Calculated properties

reaction C6H6* → cyclo[CCHCHCHCHCH]* + H* on Si-terminated tetragonal WSi2(112) / r2SCAN+rVV10//rev-vdW-DF2 (remark: not checked against measurements) / reaction energy for separately adsorbed reactants and products: -0.38 eV